formula  space group  case  theory  remark  E_f [eV]
Cl4Cs2I2Tc  I4/mmm  neutral Va_{Cs}, pure-element reservoirs, 36-atom supercell  SevenNet-l3i5 (machine-learned potential)  -  3.57
HgZn7SeTe7  Pm  neutral Te vacancy (site 2 of 7), 32-atom cell, from the pure elements  rev-vdW-DF2  doubtful: it includes the strain energy of another functional's geometry  2.69
NiO6Sr4  R-3c  neutral Va_{Ni}, pure-element reservoirs, 44-atom supercell  HSE06  doubtful: it includes the strain energy of another functional's geometry  7.64
Ge2Hf3SiTi3  P31m  neutral Ge_{Ti}, pure-element reservoirs, 27-atom supercell  PBEsol  -  1.10
AuAl  P4/nmm  neutral Al vacancy, 32-atom cell, Al-rich  PBEsol  -  0.70
Zn2Cr3GaSe8  R-3m  neutral Cr vacancy, 28-atom cell, from the pure elements  vdW-DF2  not the ground state; doubtful: it includes the strain energy of another functional's geometry  2.63
CN5Nb4Ta2  C2/m  neutral C_{N} (next to 5 Nb and 1 Ta), pure-element reservoirs, 36-atom supercell  r²SCAN  -  1.31
GeW3  Pm-3n  neutral W_{Ge}, supercell of 32 atoms, under tungsten-rich conditions  r²SCAN  -  0.82
FeGa2Pt9  P4/mmm  neutral Ga_{Pt} (site 3 of 4), pure-element reservoirs, 48-atom supercell  r²SCAN  not the ground state  -0.82
Ag3LaZn2  P6/mmm  neutral La_{Ag}, pure-element reservoirs, 36-atom supercell  r²SCAN  -  0.83
BeSe2Zn  P-4m2  neutral Be_{i}, pure-element reservoirs, 32-atom supercell  r2SCAN+D3(BJ)  -  3.75
As5Ga4In2Sb  C2  neutral As_{i}, pure-element reservoirs, 24-atom supercell  r²SCAN  -  2.84